Simulation summary

Task: estimate the r²SCAN result for Heusler Ni₂NbGa (110) [Fm3̄m, cubic] (NM calculation).
Answer: surface formation energy 1.99 J m⁻²

Q: What does GGA-PBEsol give for ZrTc₂ (101̄2) [P6₃/mmc, hexagonal]?
A: The surface formation energy is 2.77 J m⁻².

Q: What does r²SCAN give for Sr₂NiGe₃ (111) [Fmmm, orthorhombic] (alternative termination, non-spin-polarized)?
A: The surface formation energy is 0.89 J m⁻².

Task: estimate the r²SCAN result for LaPt₄B (112̄2) [P6/mmm, hexagonal].
Answer: surface formation energy 1.57 J m⁻²

Q: What does r²SCAN+rVV10 give for NbBrCl₄ (101̄) [P1̄, triclinic]?
A: The surface formation energy is 0.12 J m⁻².

Q: What does r²SCAN give for the (310) surface of Ba2AlGe2 [C2/m]?
A: The surface formation energy is 0.32 J m⁻².

Task: estimate the r²SCAN+rVV10 result for the (001) surface of ZrCuSiAs [P4/nmm].
Answer: surface formation energy 1.76 J m⁻²

Task: estimate the r²SCAN result for the (021) surface of Cu8ScIn7Se8S8 [C2].
Answer: surface formation energy 0.45 J m⁻²

Q: What does r²SCAN give for MgZrPt₆ (113) [P4/mmm, tetragonal]?
A: The surface formation energy is 2.06 J m⁻².

Q: What does r²SCAN give for YCuTe₂ (011̄3) [P3m1, trigonal]?
A: The surface formation energy is 0.33 J m⁻².

Q: What does GGA-PBEsol give for antiperovskite MgNi₃C (211) (NM calculation)?
A: The surface formation energy is 2.18 J m⁻².

Q: What does LDA give for Ti₂Ta₃Mo₄ (101) [I4/mmm, tetragonal]?
A: The surface formation energy is 2.92 J m⁻².

Q: What does r²SCAN give for MnFe₅Al₆ (010) [Cmmm, orthorhombic]?
A: The surface formation energy is 1.94 J m⁻².

Task: estimate the r²SCAN result for ordered Ba₀.₅Ca₀.₅Sn (010) [Cmcm, orthorhombic].
Answer: surface formation energy 0.54 J m⁻²

Q: What does r²SCAN give for the (001) surface of AgCu2SbSe4 [I-42m]?
A: The surface formation energy is 0.29 J m⁻².

Task: estimate the r²SCAN result for Ba₈AlRh₇F₄₀ (1̄21) [P1̄, triclinic].
Answer: surface formation energy 0.54 J m⁻²